formula, space group, system, method, remark, E_vac − E_VBM [eV]
NaLaTiO4(102) slab, #129, "terminated by Na over O, from the bulk band edges", r2SCAN, -, 5.42
Li2B10H10(0001) slab, #181, "terminated by 2 H over Li, from the bulk band edges", r2SCAN, -, 6.99
LiMo3O4(PO4)3(001) slab, #2, "terminated by O over O, from the bulk band edges", r2SCAN+U, -, 8.50
RbInS2(110) slab, #15, "terminated by In over 2 S and S, from the bulk band edges", HSE06, -, 6.02
AgAuF5(01-1) slab, #2, "terminated by F over F and AgAuF, from the bulk band edges", HSE06, -, 9.24
Ca4Bi2O(110) slab, #139, "terminated by half a layer of Ca over Ca2Bi2O, from the bulk band edges", HSE06, -, 2.70
Ag2MgGeS4(110) slab, #82, "terminated by half a layer of AgMg over S, from the bulk band edges", r2SCAN, -, 6.47
Ta12MoO33(10-1) slab, #5, "terminated by O over half a layer of Ta, half a layer of O, O (out of 3 O), half a layer of Ta, 2 O (out of 3 O), half a layer of O, half a layer of Ta and O, from the bulk band edges", r2SCAN, -, 6.06
Rb4Mg3H10(110) slab, #64, "terminated by H over Mg, from the bulk band edges", HSE06, -, 4.92
Zn3Te2Se(010) slab, #9, "terminated by Zn2TeSe over Zn, from the bulk band edges", HSE06, -, 5.75
C14H14CuN4O8(100) slab, #2, "terminated by H (out of OH) over half a layer of H, half a layer of C, C, half a layer of H, half a layer of H, N, N, half a layer of C, C, C, half a layer of H, H, O (out of OH) and CO, from the bulk band edges", r2SCAN+rVV10, -, 3.66
Sr3SiO5(001) slab, #130, "terminated by half a layer of Sr over O, from the bulk band edges", r2SCAN, -, 2.15
SrMgCoF6(10-10) slab, #163, "terminated by half a layer of Sr2F4 over MgCo, from the bulk band edges", r2SCAN+U, -, 6.23
Hg3BeS4(001) slab, #121, "terminated by half a layer of Hg over 2 S, from the bulk band edges", r2SCAN, -, 5.63
CaTi2F10, C2, "(001) surface, ending in half a plane of F over F and TiF, from the bulk band edges", HSE06, -, 11.68
Ba2LaFe3O9(01-12) slab, #164, "terminated by half a layer of O over BaFeO, from the bulk band edges", r2SCAN, -, 4.98
Ba2LuSbO6(100) slab, #225, "terminated by O over 2 Ba, from the bulk band edges", r2SCAN, -, 4.26
chalcopyrite InGaP2(110) slab, -, "terminated by P over InGa, from the bulk band edges", r2SCAN, -, 5.44
MgHfN2(100) slab, #141, "terminated by MgHfN2 over MgHfN2, from the bulk band edges", HSE06, -, 4.61
Cu2NiMn3O8(01-12) slab, #166, "terminated by 2 O over NiMn, from the bulk band edges", HSE06, -, 5.12
AgZn2AlTe4(110) slab, #121, "terminated by AgAlTe2 over Te, from the bulk band edges", r2SCAN+rVV10, -, 5.32
BaYAgSe3(10-1) slab, #11, "terminated by Ba over Se, from the bulk band edges", HSE06, -, 3.19
Li3NbO4(310) slab, #217, "terminated by LiO (out of Li3NbO4) over half a layer of Li4O4, Li2NbO3 (out of Li3NbO4) and Li2NbO3, from the bulk band edges", r2SCAN, -, 6.56
Tb2CuGe4O12(110) slab, #2, "terminated by O over GeO, O and O, from the bulk band edges", r2SCAN, 4f levels left out, 6.90
YPSe3S(010) slab, #2, "terminated by Se over Se and PSe, from the bulk band edges", HSE06, -, 6.57
TbO(OH), P21/m, "(10-1) surface, ending in H over O, from the bulk band edges", r2SCAN, 4f levels left out, 5.71
SrRh2F11, I4/mcm, "(110) surface, ending in F (out of Rh2F4) over RhF4, from the bulk band edges", HSE06, -, 8.14
lakargiite (CaZrO3), -, "(010)-oriented surface, terminated by CaO over O, from the bulk band edges", r2SCAN, -, 5.00
Ag2HgSiSe2S2(100) slab, #5, "terminated by half a layer of Ag over Se, from the bulk band edges", HSE06, -, 5.49
ZnSiSb2, I-42d, "(101) surface, ending in half a plane of Sb over Zn, Sb and Si, from the bulk band edges", HSE06, -, 4.53
AsS2(10-1) slab, #4, "terminated by S over S and As2S2, from the bulk band edges", HSE06, -, 6.08
NaMn2H2Si3BO11(01-1) slab, #2, "terminated by O over H (out of HO), O, H, O (out of HO) and SiO, from the bulk band edges", r2SCAN+U, -, 6.71